Computed values

Y4CuSeS2 in P2/m; r2SCAN; DOS near EF (about ±0.4 eV): 0.502 states/eV per atom
ordered In0.625Ga0.375Te in I4/mmm, neutral vacancy on the In sublattice (site 2 of 2), 32 atoms per supercell; HSE06; DOS near EF (about ±0.4 eV): 0.337 states/eV per atom
CaAg2Ga2 in I4/mmm, Cd-on-Ga substitution, substitution level 1/18; r2SCAN; DOS near EF (about ±0.4 eV): 0.465 states/eV per atom
CrAg7 in Fm-3m, neutral vacancy on the Ag sublattice (next to 10 Ag and 2 Cr), 32 atoms per supercell; r2SCAN+rVV10; DOS near EF (about ±0.4 eV): 0.287 states/eV per atom; near-EF spin polarization: -7.08 %; total spin magnetic moment of the cell: 18.46 μ_B; largest local magnetic moment (spin contribution): 4.197 μ_B
Sc5C in R-3m, B substituting for C, 1 in 4; PBEsol; DOS near EF (about ±0.4 eV): 1.414 states/eV per atom
Sc2SbSe in C2/m; PBEsol; DOS near EF (about ±0.4 eV): 0.473 states/eV per atom; Voigt–Reuss–Hill shear modulus: 45.53 GPa; polycrystalline Young's modulus (Hill): 114.7 GPa; Hill-averaged Poisson ratio: 0.260; isotropic aggregate VP: 5.050 km s⁻¹; transverse wave speed cT in a polycrystalline solid: 2.878 km s⁻¹
Mg2B in P-3m1; PBEsol; DOS near EF (about ±0.4 eV): 0.308 states/eV per atom
Sc8As2SeS5 in Immm; r2SCAN; DOS near EF (about ±0.4 eV): 0.484 states/eV per atom; mixing enthalpy with respect to Cmmm Sc4AsSe3 and Cmmm Sc4AsS3: 7.241 meV atom⁻¹
Ca3Ga4Al2 in C2/m; r2SCAN-L; DOS near EF (about ±0.4 eV): 0.379 states/eV per atom
L12-ordered Au3Cu; r2SCAN+rVV10; DOS near EF (about ±0.4 eV): 0.280 states/eV per atom
ZrTi2N3 in P-3m1, neutral interstitial H atom, 48 atoms per supercell; r2SCAN+rVV10; DOS near EF (about ±0.4 eV): 0.373 states/eV per atom
Pd6MgIn in Cmmm; HSE03; DOS near EF (about ±0.4 eV): 0.416 states/eV per atom
Sc4Te3Se in Pm-3m; LDA; DOS near EF (about ±0.4 eV): 0.817 states/eV per atom
TiTaV2O6 in R3, W-on-vanadium substitution (site 1 of 2), substitution level 1/8; r2SCAN+rVV10 (remark: doubtful: the average over energy may be far from the value at the Fermi level itself, and can even change the other way); DOS near EF (about ±0.4 eV): 0.279 states/eV per atom
RhAgTe4 in P2/m, neutral vacancy on the Te sublattice (3-fold site), 24 atoms per supercell; r2SCAN+D3(BJ)-ATM; DOS near EF (about ±0.4 eV): 0.394 states/eV per atom
In7Al in Fm-3m, neutral In vacancy (next to 2 Al and 10 In), 32-atom cell; r2SCAN (remark: doubtful); DOS near EF (about ±0.4 eV): 0.526 states/eV per atom
triiron aluminide in Fm-3m, Be-on-Fe substitution (next to 4 Al and 4 Fe), substitution level 1/24; PBEsol; DOS near EF (about ±0.4 eV): 0.949 states/eV per atom; near-EF spin polarization: -19.54 %; total spin magnetic moment of the cell: 43.31 μ_B; largest local magnetic moment (spin contribution): 2.353 μ_B
NbVC in C2/m, neutral vacancy on the C sublattice (next to 4 Nb and 2 V), 36 atoms per supercell; optPBE-vdW; DOS near EF (about ±0.4 eV): 0.701 states/eV per atom
Ir2BiO6 in P-31m; PBEsol (remark: not the ground state); DOS near EF (about ±0.4 eV): 0.626 states/eV per atom; near-EF spin polarization: -16.56 %; largest local magnetic moment (spin contribution): 0.480 μ_B
α-tantalum hemicarbide in P-3m1, Lu-on-Ta substitution, substitution level 1/18; HSE06; DOS near EF (about ±0.4 eV): 0.214 states/eV per atom
HfRh6Ge3P in P-6m2, Sn-on-Ge substitution, substitution level 1/9; PBEsol; DOS near EF (about ±0.4 eV): 0.464 states/eV per atom
Y2IrNi3 in R-3m, neutral vacancy on the Ir sublattice, 24 atoms per supercell; r2SCAN; DOS near EF (about ±0.4 eV): 0.760 states/eV per atom
A15 Mo3Ge; WC; DOS near EF (about ±0.4 eV): 0.514 states/eV per atom
Ti10CuSb5 in C2; r2SCAN; DOS near EF (about ±0.4 eV): 0.844 states/eV per atom